alpha-quartz GeO2, H_i-F_O, charge 0, atom: F with 1 Ge at 1.75 Å, part of the defect | PBEsol ΔSCF on r²SCAN geometries (remark: such values missed their lab check, which had only other elements) | F 1s binding energy minus that of fluorine substituting for oxygen in charge state +1 -2.69 eV
monoclinic HfO2, H_i-Ta_Hf, spin magnetic moments of 1 and 0 μB in charge states +1 and 0, respectively, metastable in charge state +1 | HISS (remark: one charge is never the lowest (negative U); a lower electronic state was found; one vibration describes it poorly; the host also self-traps holes; such values missed their lab check) | emission FWHM at 0 K for hole capture in charge state 0 0.56 eV